Simulation summary

Task: estimate the HSE06 result for K_i in zinc-blende BN (remark: the guest may have taken a host atom's site; this charge state isn't settled).
Answer: K–N nearest-neighbour bond length for charge -2 2.01 Å and K–N nearest-neighbour bond length for charge -3 2.01 Å